* B₄Cr [Immm, orthorhombic], +1.6% (001) biaxial strain: r²SCAN+rVV10 density of electronic states g(E) within roughly 0.2 eV on either side of the Fermi level 0.123 states/eV per atom, strain energy per atom 7.503 meV/atom, average in-plane normal stress (+ tensile, − compressive) 9.880 GPa